Computed values

RPBE run on Sn2GeSiO8 (Cmmm), bismuth-for-tin substitution (Bi_Sn), 1/4 substitution (remark: doubtful) finished: total spin moment per cell = 0.120 μ_B, largest local magnetic moment (spin contribution) = 0.026 μ_B
vdW-DF-cx run on rock-salt calcium selenide, copper-for-calcium substitution (Cu_Ca), 1/16 substitution (remark: doubtful: it includes the strain energy of another functional's geometry) finished: energy of substitution = 5.58 eV
r2SCAN meta-GGA run on Nb4AsP3 (C2) finished: lattice parameter a = 4.764 angstrom, b-axis lattice constant = 11.52 angstrom, c lattice constant = 4.764 angstrom, β (conventional cell) = 90.40 °
SevenNet-0+D3(BJ) (machine-learned potential) run on Ti2SnSi3O12 (P1) finished: bulk modulus = 19 GPa
HSE06@PBE run on MgBeO2(11-20) (P3m1), 7.5 Å thick film finished: calculated direct gap Eg,dir = 5.039 eV
DFT (PBEsol) run on TaN (P-62m), Zr substituting for Ta (3-fold site), 1 in 18 finished: energy of substitution = -0.89 eV
DFT (PBE) run on W2MoSi6 (C222), (001) surface, 19.9 Å film finished: work function = 4.24 eV
r2SCAN meta-GGA run on Ta2VN3 (P-6) finished: lattice parameter a = 5.114 angstrom, c lattice constant = 2.839 angstrom, mass density = 11.75 g/cc, average nearest-neighbor distance ⟨dNN⟩ = 2.053 angstrom, mean separation ⟨d⟩ between vanadium and its 6 closest neighbors = 2.097 angstrom
DFT (PBEsol) run on LiBiSeTe (Pmn21), (100) surface, 8.9 Å film finished: specific surface energy = 0.28 J/m²
PET-MAD-S 1.6 (machine-learned potential) run on HfSiC2(11-20) (R3m), 6.6 Å thick film finished: specific surface energy = 1.69 J/m²
r2SCAN+rVV10 run on β-zirconium nitride iodide, ultrathin sheet, 2-layer finished: conduction-band effective mass = 0.57 m_e
DFT (PBE) run on MgZnF4 (P-421m) finished: E_form = -2.90 eV per atom
DFT (PBEsol) run on Zr2TiGeO8 (Cm), nitrogen-for-oxygen substitution (N_O) (site 6 of 8), dopant: N, 12.5% finished: calculated largest spacing between adjacent energy levels near the Fermi level = 2.168 eV, calculated energy gap between occupied and unoccupied states = 0.032 eV
r2SCAN meta-GGA run on Ir2NiSi6(100) (I4/mmm), 7.9 Å thick film finished: calculated bandgap = 0.00 eV
DFT (PBE) run on NiPt(100) (C2/m), 8.7 Å thick film finished: work function = 5.41 eV
DFT-LDA run on Sc2InN3 (C2/m), (100) surface, 9.5 Å film finished: average nearest-neighbor distance ⟨dNN⟩ = 2.152 angstrom, distance between the top and bottom atomic planes of the slab = 7.842 angstrom, shortest nearest-neighbor distance = 2.087 angstrom
DFT (PBEsol) run on yttrium monophosphide (YP) (Fm-3m), (001)-oriented surface, 8.4 Å thick film finished: specific surface energy = 0.86 J/m²
rVV10 run on MgHg3Zn2O6 (P3m1), aluminum-for-zinc substitution (Al_Zn) (site 2 of 2), 1/6 substitution finished: lattice parameter a = 3.380 angstrom, c lattice constant = 18.01 angstrom, ⟨dNN⟩ (dopant site, 4-fold coordination) = 1.829 angstrom, volume change per atom = -0.987 %
DFT (PBEsol) run on FeCoTe2, copper-for-iron substitution (Cu_Fe) in a sheet, with 11.1% copper and +0.75% equibiaxial strain in the sheet plane (remark: doubtful) finished: change in the in-plane area per atom = 0.000 %
optB88-vdW run on CsRb3H4 (Pm-3m) finished: bulk modulus = 13 GPa
PBE+D3(BJ) run on TaSnTe4 (P2/m), sheet, 1 layer finished: cleavage energy = 0.51 J/m²
DFT (PBEsol) run on NiCu2Au (P2/m) (remark: doubtful: the average over energy may be far from the value at the Fermi level itself, and can even change the other way) finished: average DOS within approximately ±0.4 eV of the Fermi level = 0.596 states/eV per atom
DFT (PBEsol) run on lithium hexafluoroaurate (LiAuF6) (R-3), (10-10)-oriented surface, 4.3 Å thick film finished: average nearest-neighbor distance ⟨dNN⟩ = 1.828 angstrom, distance between the top and bottom atomic planes of the slab = 3.927 angstrom, shortest nearest-neighbor distance = 1.441 angstrom
DFT (PBE) run on SnSi5C6 (P3m1), neutral C interstitial, 36-atom cell finished: largest displacement of a host atom = 0.609 angstrom